Computed values

Crystal, Space group, System, Theory, Remark, Result
monoclinic ZrO2, P21/c, "complex of a Si-on-Zr substitution and an Al-on-Zr substitution, charge -1, C1 symmetry, local vibrational mode: the 2nd highest of 3", r2SCAN, -, fractional contribution of the defect's silicon atom to the kinetic energy of the mode 0.40; proportion of the vibrational mode's kinetic energy carried by an O neighbour 1.66 Å away from the Si of the defect (greater share of 2 such neighbours) 0.16; fraction of the mode's kinetic energy on one O atom 1.67 Å from the defect Si atom 0.16; fraction of the mode's kinetic energy on an O atom 1.66 Å from the defect's Si (smaller fraction of 2 such atoms) 0.15; fraction of the mode's kinetic energy on one O atom 1.65 Å from the defect Si atom 0.04
SnO2 (P42/mnm) with S on 1.04% of the O sites (5.7×10²⁰ cm⁻³), -, "periodic array of neutral dopants, at the undoped r2SCAN lattice, site symmetry m, no spin-orbit coupling", TASK on r2SCAN geometries, "not checked against measurements; another form is close in energy, and other methods may prefer it", "computed mean energy of the S p level in the gap above the valence band edge 0.43 eV; computed S p gap-state band bottom, measured from the valence-band maximum 0.42 eV; computed sulfur p gap-level top above the VBM 0.45 eV; occupancy of the S p level in the band gap 100 %; S p gap level, fraction on S 48 %"
TiSi2, Cmcm, Bi-on-Ti substitution, r2SCAN, not checked against measurements, dissolution energy of Bi with elemental bulk Bi and Ti as reference states 7.61 eV
gaseous YCl3(PMe3)⁻, -, "doublet, anion of: trichloro(trimethylphosphine)yttrium", ωB97X-D3(BJ), -, distance from the Y centre to the nearest ligand Cl atom 2.532 Å; maximum centre-to-ligand Y–Cl distance 2.552 Å; distance between the yttrium and phosphorus atoms 2.837 Å; smallest angle subtended at yttrium by two bonded chlorine atoms 109 deg; maximum Cl-Y-Cl angle 117 deg; narrowest Cl–Y–P angle 78 deg
aqueous cleavage of the Si-O bond of SiH(SiH3)2-OH (a cluster model of silicon) by F⁻, -, "3 extra explicit H2O, [etchant] = 1 M, associative pathway", PBE0-D3(BJ)/SMD//B3LYP-D4, "this method missed its lab check; in ωB97M-V/SMD it lies below a neighboring minimum, so is no barrier from that side", G(TS2) − ΣG(isolated reactants) for Si–O bond breaking with 2 H transfers at 25 °C 81.8 kJ/mol
reaction Ru(EtCp)2* → Ru(cyclo[C(CH2CH2)CHCHCHCH])(EtCp)* + H* on Al/Ru-terminated RuAl(110), -, -, harmonic transition-state theory on optB88-vdW//rev-vdW-DF2, "the same calculation in rev-vdW-DF2 missed its lab check on barriers; an adsorbate's ring lies on the surface, and has nearly left its metal", "lg(k_rev/s⁻¹) at 300 °C, site-normalised, unit coverages -4.2"
"NH2/NH-terminated β-Si3N4(0001) (6.0 NH2 nm⁻², 6.0 NH nm⁻²)", -, "band of the symmetric N-H stretch of weakly hydrogen-bonded NH2 bonded to Si (3 modes per cell) at the reacting site before the step N-H* + Mo(NtBu)2(NMe2)2 → N-Mo(NtBu)2(NMe2)* + HNMe2, cell area 1.5 nm²", PBEsol, not checked against measurements, IIR per cell (E ⊥ surface) 5.7 km/mol
bare β-Ga2O3(010), -, "ordered monolayer of the phosphonic acid C18H39O3P (R-PO(OH)2 → RPO3H* + H*, R = octadecyl, H* on a surface anion), molecular coverage 1.46 nm⁻², 1 per periodic cell", optB88-vdW on rev-vdW-DF2 geometries, "this kind of calculation missed its lab check; such changes were mostly too negative; protons moved, so the layer isn't quite the equation's product", coating-induced work function change Δφ from the vacuum level shift under flat-band conditions -0.37 eV
CO-precovered Mo(110) (12.5 CO per nm²) with adsorbed N2H4, -, surface cell area 1.12 nm², optB88-vdW//rev-vdW-DF2, the same calculation in rev-vdW-DF2 missed its lab check on clean surfaces, energy of adsorption (negative = exothermic) -1.45 eV; weakening of adsorption relative to the clean surface (positive if weaker) 0.26 eV
monoclinic HfO2, P21/c, "oxygen–hafnium divacancy, at the O site with 3 Hf neighbors (average distance 2.08 Å), spin moment 1 μB in the -1 charge state and 0 μB in the -2 charge state", r2SCAN, "one charge is never the lowest (negative U); the host also self-traps holes; from an extrapolated curve; such barriers missed their lab check, and real ones can be far lower", "height of the crossing point above the initial-state minimum in the configuration coordinate diagram, hole capture at q = -2 0.03 eV; Marcus barrier for hole capture in charge state -2 0.05 eV"
reaction of Si(NH2)3(OSi(OH)3) with H2O in water to form Si(OH)(NH2)3 and Si(OH)4, -, "in pure water, 1 M undissociated molecules, continuum solvation only", ωB97M-V/SMD//B3LYP-D4, checked against only a few measurements, free-energy change ΔG from reactants to products at 25 °C 6.0 kJ/mol; ΔE_elec of reaction 28.8 kJ/mol
2H-MoTe2, -, Ti interstitial defect, HSE06, a lower state may be missing; less sure for a partly filled d or f shell; this method missed its lab check, (0/-) CTL above the VBM 0.85 eV; (0/-) CTL below the CBM 0.36 eV
the aqueous cleavage of the Si-O bond of Si(OH)3-OSiH3 (a cluster model of SiO2) by H3PO4, -, "1 further explicit water, etchant at 1 mol/L, an alternative to the lowest path found, associative path", ωB97M-V/SMD//B3LYP-D4, this method missed its lab check, Δ‡G at 25 °C (greatest increase from the reactants or any preceding local minimum) 80.7 kJ/mol
(101) surface of low cristobalite (SiO2) carrying 2.4 Me3SiO and 2.4 OH groups per nm², -, "band of the rock of CH3 bonded to Si (mixed with the motion of the slab's own bonds; 4 modes per cell) at the reacting site before the step O-H* + SiMe3(NMe2) → O-SiMe3* + HNMe2, cell area 1.6 nm²", r2SCAN+rVV10, "such values missed their lab check in r2SCAN+rVV10; one of several forms of this termination; less sure, as it couples to atoms that were held", intensity-weighted ⟨ν̃_harm⟩ 790 cm^-1; harmonic wavenumber with deuterium substituted for hydrogen 670 cm^-1
Zn on Al's site near the interface of amorphous Al2O3 on amorphous InGaZn4O7, -, "0.9 Å into the amorphous Al2O3 from interface 2, at a site bonded to 5 O, Fermi level at the VBM of amorphous InGaZn4O7, against hcp Zn and fcc Al", HISS, one site in one model; a hybrid's energy for a metal is a doubtful reference; not checked against measurements, formation energy of the 0 charge state 5.82 eV
"gas-phase protonolysis of the Cp ligand of Ir(cod)Cp by HCOOH, forming Ir(HCOO)(cod) and CpH", -, "cod: 1,5-cyclooctadiene", ωB97X-D3(BJ), -, Ir–O internuclear separation for the new bond in the first-listed product 2.15 Å; Mayer's bond order for the new iridium-oxygen bond in the first-listed product 0.79; first product's Hirshfeld charge on iridium 0.23 e; length of the new hydrogen–carbon bond in the second reaction product 1.11 Å; Mayer bond order (MBO) of the newly formed H–C bond in the second product 0.92
the gas-phase abstraction SiH(N(CH3)2)3 + CH3 → Si(N(CH3)2)3 + CH4, -, -, transition-state theory with Eckart tunneling on ωB97M-V//ωB97X-D3(BJ), -, log₁₀[k∞(100 °C)/(cm³ molec⁻¹ s⁻¹)] -17.6; log₁₀[k∞(200 °C)/(cm³ molec⁻¹ s⁻¹)] -16.6; log₁₀[k∞(300 °C)/(cm³ molec⁻¹ s⁻¹)] -15.9; log₁₀[k∞(400 °C)/(cm³ molec⁻¹ s⁻¹)] -15.3
Mg3CdTe4, P-43m, "Ir-on-Cd substitution, ordered phase of the alloy", DD-RSH-CAM, -, "PL FWHM (300 K, hole capture, initial charge -1) 0.33 eV"
a shorted capacitor of polar (Pca21) Hf0.5Zr0.5O2 (111) between Pt(111) electrodes, -, "6 cation planes thick, ordered alloy, fcc Pt strained to fit the film, abrupt single-domain model, polarization counted from cubic fluorite, with 1/2 O added for each outermost cation at its top interface, polarized away from the top interface", r2SCAN+rVV10, not checked against measurements; an electrode reconstructed, film-center-to-bulk ratio of out-of-plane polarization 73 %
reaction CHCHC* → CHC* + CH* on Al-terminated D0₂₃-ZrAl3(110), -, -, r2SCAN+rVV10//rev-vdW-DF2, the same calculation in rev-vdW-DF2 missed its lab check, activation energy (Ea) relative to the adsorbed reactant state 1.34 eV
surface reaction SiH3CH3(a) → SiH2CH3(a) + H(a) on the Si termination of CoSi2(111) in the presence of 16.1 preadsorbed Si atoms per nm², -, surface cell area 1.12 nm², r2SCAN+rVV10//rev-vdW-DF2, the same calculation in rev-vdW-DF2 missed its lab check on clean surfaces' barriers; it binds differently on the clean surface, "change in transition-state energy from the clean surface, with both energies relative to the gas 0.30 eV"
reaction AlCl3* → AlCl2* + Cl* on Al-terminated γ-TiAl(110) precovered with 4.4 N(CH3)2 per nm², -, surface cell area 1.37 nm², r2SCAN+rVV10//rev-vdW-DF2, "the same calculation in rev-vdW-DF2 missed its lab check on clean surfaces' barriers; the saddle has no imaginary mode on a rigid slab; the layer rearranges into a higher form than its reference, and a lower one may exist; the slab's lower magnetic state isn't used; it binds differently on the clean surface", "change in transition-state energy from the clean surface, with both energies relative to the gas 1.00 eV"
"Hf0.5Zr0.5O2:Gd (Pca2₁, 12.5% cation-site substitution, 3.12% of O sites vacant for charge balance)", -, "epitaxially strained to the (111) plane of the polar phase at -2% biaxial strain, in its own lowest-energy orientation, single Hf14Zr14Gd4O62 SQS", r2SCAN, not checked against measurements; 4f levels left out, computed energy gap (counting any defect levels) 4.23 eV
"AlN(10-10), with one OH on each top Al and one H on each top N", -, "Si atom (in Cl5Si2; bonded to 3 Cl and Si) of the adsorbed product of the step O-H* + Si2Cl6 → O-Si(SiCl3)Cl2* + HCl (SiCl3 = trichlorosilyl), coverage 1.08 per nm²", r2SCAN+rVV10, "the surface is metastable, as it has a lower form; the product may have lower forms", shortest Si–Cl bond 2.04 Å; Si-Cl bond length (max) 2.05 Å; silicon–silicon bond length 2.35 Å; z coordinate relative to the highest non-hydrogen atom of the slab without adsorbate 2.7 Å